DFT results

Q: What does PBEsol+SOC give for Au3B2 (space group R-3c)?
A: The density of states within about 0.2 eV of the Fermi energy is 0.272 states/eV per atom.

Q: What does DFT-r2SCAN give for Li2Ag4CaSr5 (space group C2/m)?
A: The minimum optical phonon frequency ω_min at the Γ point (imaginary modes negative) is 37.85 cm-1.

Task: estimate the DFT-r2SCAN result for Ag7Co (space group I4/mmm) (remark: not the ground state).
Answer: enthalpy of formation 0.13 eV atom⁻¹

Q: What does N12-SX give for MgHg2Zn3Se6 (space group P3m1)?
A: The calculated bandgap is 1.14 eV.

Q: What does DFT-PBEsol give for PtSr2O4 (space group Imma) (remark: without LO-TO splitting)?
A: The highest phonon wavenumber at q = 0 (without LO–TO splitting) is 611 cm-1.

Q: What does DFT-PBEsol give for La2MgCa (space group Pmm2)?
A: The minimum optical phonon frequency ω_min at the Γ point (imaginary modes negative) is 43.16 cm-1.

Q: What does DFT-PBEsol give for IrRbSe2 (space group R3m)?
A: The minimum optical phonon frequency ω_min at the Γ point (imaginary modes negative) is 72.02 cm-1.

Task: estimate the TPSS result for BaCa3H4N4 (space group I4mm).
Answer: average electron effective mass 0.32 m_e

Q: What does DFT-PBEsol give for Co4NbTa3Ge4 (space group P-43m) (+1% [110] uniaxial strain, lateral dimensions fixed) (remark: without LO-TO splitting)?
A: The highest phonon wavenumber at q = 0 (without LO–TO splitting) is 315 cm-1.

Task: estimate the DFT-PBEsol result for GaSc3N4 (space group Cmmm) ((010) biaxial strain, ε = -0.5%).
Answer: V/N 10.7 Å3/atom

Q: What does DFT (LDA) give for Ti3Se3S2Te (space group P1)?
A: The density of states within about 0.2 eV of the Fermi energy is 0.334 states/eV per atom.

Q: What does DFT-r2SCAN give for Al4P2AsSb (space group R3m) ((0001) biaxial strain, ε = -1.5%)?
A: The unit cell dimension a is 3.965 Å, the lattice constant c is 39.90 Å, the crystal density is 3.361 g/cm3, the average nearest-neighbour interatomic distance is 2.417 Å, the minimum first-shell distance around Sb is 2.551 Å and the longest Sb bond length in the first coordination shell is 2.651 Å.

Task: estimate the r2SCAN+rVV10+SOC result for HfSTe (space group P-3m1).
Answer: density of states within about 0.2 eV of the Fermi energy 0.260 states/eV per atom

Q: What does r2SCAN+D3(BJ) give for SnZn2GeP4 (space group I-4)?
A: The calculated bandgap is 1.43 eV.

Task: estimate the DFT (LDA) result for TiSiO4 (space group F-43m) (remark: doubtful).
Answer: hole effective mass (harmonic mean over directions) 1.600 m_e

Task: estimate the PET-OMAD-S (machine-learned potential) result for chalcopyrite AgTlSe2 (space group I-42d) (-2.25% biaxial strain in the (100) plane) (remark: without LO-TO splitting).
Answer: highest phonon wavenumber at q = 0 (without LO–TO splitting) 182 cm-1